Computed values

Q: What does MS2 give for Ni$_3$Pd$_3$CoMn [P$\bar{4}$m2]?
A: The magnetization M is 1.1 Bohr magnetons per atom.